Simulation summary

According to r2SCAN+rVV10, t-phase HfO2 (space group P42/nmc) with 6.25 cation% Ba and 6.25 cation% W (fully relaxed, single Hf28Ba2W2O64 SQS) (remark: the tetragonal cell is distorted, and is tetragonal only on average) has an average transverse effective charge Z*T of Ba of 2.87 e, an average transverse effective charge Z*T of Hf of 5.26 e, an average transverse effective charge Z*T of W of 6.32 e and an average transverse effective charge Z*T of O of -2.59 e.